DFT results

| compound | symmetry | system | theory | remark | transverse strain ε_⊥ orthogonal to [0001] and the load under an applied tensile strain of 1% [%] | transverse strain ε_⊥ orthogonal to [0001] and the load under an applied tensile strain of 2.5% [%] | transverse strain ε_⊥ orthogonal to [0001] and the load under an applied tensile strain of 5% [%] | transverse strain ε_⊥ orthogonal to [0001] and the load under an applied tensile strain of 7.5% [%] | transverse strain ε_⊥ orthogonal to [0001] and the load under an applied tensile strain of 10% [%] | transverse strain ε_⊥ orthogonal to [0001] and the load under an applied tensile strain of 12.5% [%] |
|---|---|---|---|---|---|---|---|---|---|---|
| VSi2 | P6_222 | C40 crystal, stretched in the [2-1-10] direction, cell otherwise free to relax | DFT (r2SCAN) | run without spin, though a magnetic state lies lower at the highest stress | -0.1 | -0.2 | -0.4 | -0.6 | -0.6 | -0.7 |